DFT results

* wurtzite AlN, substitutional Y impurity at the Al site neighboring an Al monovacancy (Y$_{\mathrm{Al}}$–V$_{\mathrm{Al}}$), charge -2, spin 1/2, about Cs symmetry, nucleus: N with 3 Al at 1.80 to 1.82 Å, 3.44 Å from the atom with the most spin, mean of 2 alike: HSE06 hybrid DFT isotropic ¹⁴N hfcc 1.52 MHz, ¹⁴N anisotropic hyperfine constant b (A∥ = a + 2b) 0.92 MHz, ¹⁴N nuclear quadrupole coupling constant -0.64 MHz, electric field gradient asymmetry parameter 0.52, ∫(ρ↑ − ρ↓) dV over the atom's Voronoi cell 0.016 electrons, local s-channel spin population (PAW-sphere projection) 0.001 electrons
* h-BN in P6$_{3}$/mmc, substitutional Al impurity at the B site neighboring a N antisite on the B site (Al$_{\mathrm{B}}$–N$_{\mathrm{B}}$), at the measured lattice, charge -1, spin 1/2, about C1 symmetry, nucleus: N with 3 B at 1.44 to 1.50 Å, 1.5 Å from the atom with the most spin: r2SCAN on HSE06 geometries (remark: this charge is never the stable one; a lower, rearranged state exists; in a test radical the isotropic part was over 25% off the all-electron value) isotropic ¹⁴N hfcc 28.9 MHz, ¹⁴N anisotropic hyperfine constant b (A∥ = a + 2b) 4.14 MHz
* wurtzite GaN in P63mc, In on Ga's site next to Li on Ga's site, charge -1, spin 1/2, about Cs symmetry, nucleus: N with 2 Ga at 1.88 Å, 1 Li at 1.95 Å and 1 In at 2.08 Å, 3.24 Å from the atom with the most spin: PBEsol on HSE06 geometries isotropic ¹⁴N hfcc 5.35 MHz, ¹⁴N anisotropic hyperfine constant b (A∥ = a + 2b) 4.29 MHz, ¹⁴N nuclear quadrupole coupling constant -1.63 MHz, ∫(ρ↑ − ρ↓) dV over the atom's Voronoi cell 0.089 electrons